Calculated properties

Q: What does r²SCANh give for tetragonal Ba8SrZn7As8F8 (I-4m2)?
A: The volume is 22.4 A^3/atom.

Q: What does r²SCAN give for the (1 0 1) surface of tetragonal Fe8Ga intermetallic (I4/mmm)?
A: The work function φ is 4.04 eV.

Task: estimate the RPBE result for the (01-15) surface of rhombohedral Sm2Ga2Se (samarium gallium selenide) (R-3m).
Answer: DFT (RPBE) adsorption energy for C* 3.04 eV

Q: What does r²SCAN+rVV10 give for triclinic LiMoS2 (lithium molybdenum sulfide) (P-1)?
A: The formation energy per atom is -1.15 eV per atom.

Task: estimate the r²SCAN+rVV10 result for BaCe(CO3)2F (R-3m).
Answer: bulk modulus B_0 83 GPa

Q: What does r²SCAN give for V_{N}^0 in cubic SmTh3N4 (samarium thorium nitride) (Pm-3m) (N-rich)?
A: The E_form is 4.27 eV.

Q: What does r²SCAN give for melilite-type Ba2ZnGe2O7 (1 0 1)?
A: The energy of adsorption of NH3 at a metal or metalloid ion site is -1.09 eV.

Task: estimate the optB86b-vdW result for trigonal Hf3Te2 (hafnium telluride) (P-3m1).
Answer: calculated bandgap 0.00 eV

Task: estimate the r²SCAN result for A-site-ordered perovskite SrCu3Ru4O12.
Answer: G 101 GPa and elastic modulus 266 GPa

Q: What does r²SCAN+rVV10 give for sulvanite Cu3NbSe4?
A: The particle elongation (Gibbs–Wulff construction) is 1, the flatness of the equilibrium crystal habit is 1, the weighted surface energy of the Wulff shape is 0.648 J/m^2 and the formation energy of a 5 nm nanoparticle is -0.456 eV per atom.

Q: What does DD-r²SCANH with spin-orbit coupling give for monoclinic Cu2CdGeS4 (Pc)?
A: The difference between the lowest direct and fundamental band gaps (E_dir − E_g) in DD-r2SCANH is 0.00 eV.

Q: What does r²SCAN give for tetragonal Th5PSe4 (1 1 0) (I4/mmm)?
A: The γ_surf is 0.70 J/m^2.